Calculated properties

[MACE-MPA-0 (machine-learned potential)] Sr2ScNbO6 (space group P4/mmm): bulk modulus = 147 GPa